Computed values

With rev-vdW-DF2, we obtain for monoclinic TaNbReS6 in Cm an energy of formation of -0.99 eV/atom.
With r²SCAN, we obtain for orthorhombic Bi2S2Se in Pnnm an energy of formation of -0.37 eV/atom.
With AM05, we obtain for orthorhombic BaCa2Hg4 in Immm (remark: doubtful: it includes the strain energy of another functional's geometry) an energy of formation of -0.51 eV/atom.
Calculations on tetragonal Hg8S3Se4Te in P4/mmm with MS2 (remark: doubtful: it includes the strain energy of another functional's geometry) yield an energy of formation of -0.07 eV/atom.
Calculations on tetragonal IrGa4Al in I4/mcm with LDA (remark: doubtful: it includes the strain energy of another functional's geometry) yield an energy of formation of -0.34 eV/atom.
Calculations on hexagonal MnAl6Sn2 in P-62m with HSE06 (remark: doubtful: it includes the strain energy of another functional's geometry) yield an energy of formation of 0.16 eV/atom.
Calculations on monoclinic CdHfSi2O7 in C2 with LAK yield an energy of formation of -3.07 eV/atom.
Calculations on tetragonal K2InH5 in P4/mmm with LDA yield an energy of formation of -0.16 eV/atom.
With SOGGA, we obtain for cubic CrIrCoSn in F-43m an energy of formation of -0.02 eV/atom.
Calculations on monoclinic ZnCdHg4Se2Te4 in C2 with HSE06 yield an energy of formation of -0.33 eV/atom.
With TM, we obtain for CuGeOS in P4/nmm (remark: doubtful: it includes the strain energy of another functional's geometry) an energy of formation of -0.48 eV/atom.
Calculations on tetragonal InGaAsSb in P4/mmm with OFR2 yield an energy of formation of 0.00 eV/atom.
With PET-OMAD-S (machine-learned potential), we obtain for Na2Ga2S3Se in R3m (remark: doubtful: it includes the strain energy of another functional's geometry) an energy of formation of -0.19 eV/atom.
With revTPSS, we obtain for tetragonal FePdP in P4/nmm (remark: doubtful: it includes the strain energy of another functional's geometry) an energy of formation of -0.50 eV/atom.
With optB88-vdW, we obtain for Zn2ScPN4 in I-4 an energy of formation of -1.09 eV/atom.
Calculations on hexagonal Au6In2SnSb in P-6m2 with SCAN (remark: doubtful: it includes the strain energy of another functional's geometry) yield an energy of formation of -0.04 eV/atom.
With PET-OMat-S+D3(BJ) (machine-learned potential), we obtain for monoclinic As2SeSBr2 in Pm an energy of formation of -0.43 eV/atom.
With r²SCAN, we obtain for monoclinic ZrTi3Co2Ge2 in Pm an energy of formation of -0.52 eV/atom.
With TM, we obtain for monoclinic Pd3Pt3Ge8 in Pm (Pm order with 75% unlike pairs) (remark: doubtful: it includes the strain energy of another functional's geometry) an energy of formation of -0.33 eV/atom.
With MACE-MPA-0 (machine-learned potential), we obtain for hexagonal Sb3S3O in P63/m an energy of formation of -0.51 eV/atom.
With PBEsol, we obtain for cubic Mg2Ga6N in Fm-3m an energy of formation of 0.12 eV/atom.
With SevenNet-l3i5 (machine-learned potential), we obtain for GaTaO4 in P1 an energy of formation of -2.38 eV/atom.
With PBEsol, we obtain for Ru2Pt4CoCu in C222 an energy of formation of 0.05 eV/atom.
Calculations on tetragonal Ba7Bi3N2 in I4/mmm with PET-MAD-S 1.6 (machine-learned potential) yield an energy of formation of -1.02 eV/atom.